Calculated properties

| Compound | Space group | System | Method | Remark | Result |
|---|---|---|---|---|---|
| Mg2Hf3TiO10 | Cm | - | DFT-r2SCAN | doubtful | mean electron mass 5.73 electron masses |
| Ni3Au2In2 | R-3m, #166 | indium-site gallium (GaIn), x_Ga = 25% | DFT-PBEsol | - | density of states within about 0.4 eV of the Fermi level 0.587 states/eV per atom |
| Cd2MgO3 | Cmc21 | - | MACE-MPA-0 (machine-learned potential) | - | energy of formation -1.7 eV per atom |
| CsCl-type BeTi | - | neutral beryllium vacancy (VBe), supercell of 64 atoms, under beryllium-rich conditions | DFT-PBEsol | - | defect formation energy 1.7 eV |
| HfSnPt2S8 | P1, #1 | - | HSE06+D3(BJ) | - | theoretical widest gap near the Fermi level 1.604 eV; theoretical gap between filled and empty levels 1.604 eV |
| SrIrIn2(001) surface | Cmcm, #63 | d_slab = 8.0 Å | DFT-HSE06 | - | work function 3.7 eV |
| Sr2AuP | R3m, #160 | - | DFT-r2SCAN | - | elastic constant C44 15.13 GPa; Poisson's ratio (Hill average) 0.282; longitudinal speed of sound in a polycrystal 3.245 km/s; transverse speed of sound in a polycrystal 1.789 km/s; elastic Debye temperature 187.2 K |
| LaScAgGa(110) surface | F-43m, #216 | d_slab = 12.6 Å | PET-MAD-S 1.6 (machine-learned potential) | - | surface energy 0.9 J/m² |
| KPtF6 | - | (11-20) film, about 7 Å thick, with H for the outermost F | DFT-PBEsol | - | height between the outermost atoms 7.689 Å; distance from a replaced site to the nearest atom of the rest of the film 1.545 Å |
| Ir3Si(101) surface | I4/mcm, #140 | d_slab = 4.4 Å | r2SCAN+SOC | - | work function 5.1 eV |
| BaFeS2O8 | P-3, #147 | neutral oxygen vacancy (VO) (4-fold site), 36 atoms/cell | DFT-r2SCAN | - | theoretical widest gap near the Fermi level 1.732 eV; theoretical gap between filled and empty levels 1.196 eV |
| CaAg2Sn(001) surface | Pmmn, #59 | d_slab = 10.6 Å | LDA (VWN) | - | density of states within about 0.2 eV of the Fermi level 0.287 states/eV per atom |